Simulation summary

DFT-LDA gives Bi2Ba4Se [#139] (remark: doubtful: it includes the strain energy of another functional's geometry) a ΔEf of -1.09 eV atom⁻¹. PET-OMat-S (machine-learned potential) predicts that MoNb2Si2 [#127] has a ΔEf of -0.55 eV atom⁻¹. TPSS predicts that NbVO5 [#129] (remark: doubtful: it includes the strain energy of another functional's geometry) has a ΔEf of -2.19 eV atom⁻¹. r2SCAN meta-GGA predicts that ScTaCo4Ga2 [P-6m2] has a ΔEf of -0.23 eV atom⁻¹.